DFT results

* MgSiP2(010) surface (Pna2_1), film 4.0 angstroms in thickness: LDA electron affinity 4.29 eV
* Hg2ZnTe3(100) surface (Imm2), film 9.1 angstroms in thickness: revPBE+D3(BJ) electron affinity 4.07 eV
* Ga2TeSe (P-3m1), atomically thin sheet, 2-layer: PBE+D3(BJ) (remark: doubtful) electron affinity 4.53 eV
* BaSnF4 (P4/nmm), atomically thin sheet, 2-layer: SCAN electron affinity 2.14 eV
* InGaAlAs3, (010)-oriented slab, approximately 10 Å in thickness, {100}-oriented with respect to the parent tetragonal axes: PBE electron affinity 4.15 eV
* Mg5ZnO6, (100)-oriented slab, approximately 13 Å thick, with Sn on the outermost Mg sites: WC electron affinity 3.09 eV
* Bi5SbSe9, atomically thin sheet: HSE06 electron affinity 4.95 eV
* GeSb2Se2Te2 (R3m), atomically thin sheet, layer number N = 1: rev-vdW-DF2 (remark: doubtful) electron affinity 5.09 eV
* WSe2, atomically thin sheet: optB88-vdW electron affinity 3.66 eV
* Ga8Se5S3, atomically thin sheet: HSE06@PBE (remark: doubtful) electron affinity 3.44 eV
* HfSSe, sheet: PBE electron affinity 4.98 eV
* ScGaO3(100) surface (C2/m), film 19.0 angstroms in thickness: PBE electron affinity 3.08 eV
* NaMo3Se3 (P63/m), (0001) surface, 4.5 Å film: PBE electron affinity 4.25 eV
* InS, P on the S site in a sheet, 12.5% P doping: r2SCAN (remark: doubtful) electron affinity 5.88 eV
* HgSO4, Au substituting for Hg in a sheet, 1 in 4: PBE electron affinity 6.57 eV
* SnSi2Ge3(100) surface (I-4m2), d_slab = 8.2 Å, hydrogen termination: PBEsol electron affinity 3.57 eV